Calculated properties

compound, symmetry, case, theory, remark, maximum zone-center phonon frequency (no LO-TO splitting) [cm⁻¹]
trigonal Sn3S2Se4, "P-3m1, No. 164", -, r2SCAN+D3(BJ), without LO-TO splitting, 333
V2FePd5, I4/mmm, on the lattice of Co2FePd5, SevenNet-0 (machine-learned potential), without LO-TO splitting, 255